Calculated properties

At the DFT (PBEsol) level, ThRhGe in Pnma shows a total magnetic moment per atom of 0.00 μB per atom. At the r2SCAN meta-GGA level, PaUO5 in Pmma shows a total magnetic moment per atom of 0.00 μB per atom. According to r2SCAN meta-GGA, Pb₃La₂Nd₄O₆ in I4/mmm (remark: 4f moments left out) has a total magnetic moment per atom of 0.00 μB per atom. At the HSE06 hybrid DFT level, TlCuSe in P4/nmm shows a total magnetic moment per atom of 0.00 μB per atom. According to r2SCAN meta-GGA, LiSrAs in Pnma has a total magnetic moment per atom of 0.00 μB per atom. According to r2SCAN+U, Mn₅VO₈ in Cm (remark: the magnetic order is undecided) has a total magnetic moment per atom of 0.00 μB per atom. At the r2SCANh level, Ba₂CaPoO₆ in Fm3̄m shows a total magnetic moment per atom of 0.00 μB per atom. At the r2SCAN meta-GGA level, Sm₂ZrS₅ in Pnma (remark: 4f moments left out) shows a total magnetic moment per atom of 0.00 μB per atom. At the DFT (PBE) level, LaYAsTe in P2₁/m shows a total magnetic moment per atom of 0.00 μB per atom. At the HSEsol level, MgAl₂S₄ in I4̄ shows a total magnetic moment per atom of 0.00 μB per atom. According to DFT (PBE), KAg in Pm3̄m has a total magnetic moment per atom of 0.00 μB per atom. At the r2SCAN meta-GGA level, alpha-MnF₄ shows a total magnetic moment per atom of 0.00 μB per atom. At the r2SCAN+U level, Li4Fe5MoO10 in P-1 (remark: the magnetic order is undecided) shows a total magnetic moment per atom of 1.00 μB per atom. At the r2SCAN+U level, Mg₄Ni₃O₅(OH)₂F₂ in P3m1 shows a total magnetic moment per atom of 0.00 μB per atom. At the r2SCAN+rVV10 level, SbAsSe₃ in R3m shows a total magnetic moment per atom of 0.00 μB per atom. According to optB86b-vdW, Cd(NH₃)I₂ in Cm has a total magnetic moment per atom of 0.00 μB per atom.